DFT results

r2SCAN-D4/SMD//B3LYP-D4 gives Ti–O bond cleavage in Ti(OH)3-OTi(OH)3 (TiO2 cluster model) by two HF molecules in aqueous solution (3 additional explicit water molecules, 1 M preassociated etchant, incoming ligand binds to the metal first) (remark: this method missed its lab check; the metal has fewer neighbors than in many solids, so may react far more easily than its film; the metal may hold too few waters; ωB97M-V's barriers on metals are below measured ones; forms with a further bridge, which can be much lower, were left out) a Gibbs energy barrier at 25 °C (largest rise from the reactants or any minimum reached first) of 40.1 kJ/mol and a log10 of the Eyring rate per bond in s⁻¹ (25 °C, 1 mol/L of preassociated etchant) of 5.8.
r2SCAN+rVV10 predicts that the 180° domain wall on (100) in polar orthorhombic (Pca21) ZrO2 (with the tetragonal pattern reversed and the polar layers in register, strained across the polar axis by +1.5% along a and 0% along b) has a mean bond length of Zr (inside a domain) of 2.168 Å, a mean bond length of Zr (at the wall) of 2.179 Å and a mean bond length of Zr (at the moving wall's transition state) of 2.169 Å.
RPBE//r2SCAN+rVV10 gives the etch step (*Si)(*SiH)SiF2 + HCl(g) → (*SiH)SiClF2 + *SiH (HCl breaking the Si-Si back bond; once the site has reacted with 1 HF) on Si(110), with one H on each top Si atom (1.25 nm² cell) (remark: not checked against measurements) an adsorption energy before reaction (negative if bound) of 0.01 eV and a reaction energy (from the separated reactants to the product) of -1.29 eV.
B3LYP-D4/C-PCM predicts that the second TS in the aqueous Si-Ge bond-breaking reaction between HF and the Si(GeH3)2(OH)-GeH3 cluster model of SiGe (3 further explicit waters, etchant at 1 mol/L, associative path; at this point: Si-Ge breaks) has a Si-Ge distance (bond to the leaving group) of 3.559 Å and a magnitude of the imaginary frequency of 44 cm-1.